cubic Sr2RuH6 (Fm-3m, #225) (biaxial ε∥ = +1%, (001) plane) was studied in DFT-r2SCAN (remark: without LO-TO splitting), where its ω_max(Γ) equals 1781 cm-1. tetragonal EuSb2O4I (P4/mmm, #123) was studied in DFT-PBEsol, where its theoretical density equals 7.084 g/cm³, its mean distance to the closest neighbouring atom equals 2.361 Å, its a equals 3.832 Å, its unit cell dimension c equals 9.363 Å and its average distance from the Sb site to its 4 nearest neighbors equals 2.163 Å. hexagonal Zr3PtPd2Al3 (P-62m, #189) was studied in DFT-PBEsol, where its intrinsic resistivity at 300 K equals 98.4 micro-ohm cm. Cu4Hg2SiGeS8 (Pm) (+1% uniaxial strain along [100]) was studied in optB88-vdW, where its calculated band-gap energy equals 0.28 eV.